First-principles data

the Ti3Au2C2 (0001) surface (R-3m) was studied in DFT-r2SCAN, where its surface energy equals 0.82 J/m2.

Ta26Cu (Im-3m) (no spin) was studied in DFT-r2SCAN, where its density equals 16.41 g/cm³, its cohesive energy equals 7.78 eV/atom and its states at Fermi level equals 1.086 per eV per atom.

Within DFT-r2SCAN, TlIn6O9F3 (P1) is found to have a formation energy of -1.90 eV/atom.

CsCe12O24 (R-3) was studied in DFT-r2SCAN, where its density equals 6.72 g/cm³, its energy above competing phases equals 101 meV/atom, its cohesive energy equals 6.68 eV/atom and its states at Fermi level equals 0.50 per eV per atom.

Within DFT-r2SCAN, Ag8Al7TcF32 (P-1) is found to have a density of 4.87 g/cm³ and a cohesive energy of 4.55 eV/atom.

As measured, NaAlO2 (R-3m) has a density of 3.61 g/cm³ (α-NaFeO2 type, high-pressure form, synthesised at 110 kbar and 900 C). Within DFT-r2SCAN, α-NaAlO2 (R-3m) is found to have a density of 3.64 g/cm³, an energy above competing phases of 25 meV/atom and a cohesive energy of 5.38 eV/atom.

ThCo3Si2 (P6/mmm) was studied in DFT-r2SCAN, where its density equals 9.12 g/cm³, its energy above competing phases equals 78 meV/atom, its cohesive energy equals 5.45 eV/atom and its states at Fermi level equals 0.44 per eV per atom.

Within r²SCAN+rVV10, the Sb(N3)3 (10-14) surface (R-3) is found to have a surface energy of 0.20 J/m2.

Sr5CdP2F (I4/mcm) was studied in DFT-r2SCAN, where its bulk modulus equals 38 GPa.

Within DFT-PBEsol, the Na2Ti9N12 (001) surface (C2/m) is found to have a surface energy of 0.67 J/m2.

Within DFT-r2SCAN, HoAlO3 (Pnma) is found to have a density of 7.92 g/cm³ and an energy above competing phases of -6 meV/atom.

Within DFT-r2SCAN, La2SiSb (Cmcm) is found to have a formation energy of -1.07 eV/atom.

In experiments on ZnSiO3 (R-3), the bulk modulus is 216 GPa (ilmenite, static compression XRD). Within DFT-r2SCAN, ilmenite-type ZnSiO3 (R-3) is found to have a bulk modulus of 215 GPa.

BiNb7B8O32 (I-42m) was studied in r²SCANh, where its volume equals 8.9 Å³/atom.

Within r²SCAN+U, CuGaAlO4 (P4122) is found to have a volume of 9.8 Å³/atom.

B2O3 (C2/c) was studied in the Bethe-Salpeter equation (on r²SCAN's bands), where its binding energy of the lowest singlet exciton by the Bethe-Salpeter equation equals 1.975 eV, its height of the first bright exciton above the lowest singlet equals 0.000 meV, its separation of the lowest singlet from the first that isn't dark equals 0.000 meV, its total oscillator strength of the first bright exciton equals 1.51 per nm³, its best-polarised oscillator strength of the first bright exciton equals 4.5 per nm³ and its height of the lowest singlet exciton above the lowest triplet equals 133.1 meV.